DFT results

CoMnAlO4 [P4122] / r²SCAN+U shifted to the HSE06 gap / calculated energy difference ΔE (absorption onset minus band gap) 0.30 eV / optical absorption edge at 10 μm⁻¹ (direct transitions only) 3.47 eV / absorption coefficient at 589 nm from direct transitions 0.34 per μm / ideal solar cell efficiency for a 0.5 μm thick absorber with direct absorption only 16.0 %
KSeF6 [R-3m, #166] / r²SCAN shifted to the HSE06 gap / calculated energy difference ΔE (absorption onset minus band gap) 0.03 eV / optical absorption edge at 10 μm⁻¹ (direct transitions only) 1.91 eV / absorption coefficient at 589 nm from direct transitions 2.0 per μm / ideal solar cell efficiency for a 0.5 μm thick absorber with direct absorption only 11.4 %